SevenNet-l3i5 (machine-learned potential) gives cadmium metatantalate (P4$_{2}$/mnm) an E$_{f}$ of -2.46 eV per atom.
SevenNet-0 (machine-learned potential) predicts that Cu2SSe (P-6m2) (at 12 GPa) has an atomic volume of 16.6 A^3/atom.
r2SCAN predicts that ZrNi$_{6}$Si$_{6}$ (P6/mmm) (+1.5% axial strain in the [0001] direction) has a N(E) within ~0.4 eV of E$_{F}$ of 0.557 states/eV per atom, an elastic strain energy of 3.414 meV/atom and a uniaxial stress (tension positive) of 5.889 GPa.
PBE+U predicts that Na$_{2}$V$_{6}$O$_{15}$ (Cm) has a cell length a of 15.92 Å, a lattice parameter b of 3.685 Å, a unit cell dimension c of 10.50 Å and an interaxial angle β in the conventional cell of 100.3 degrees.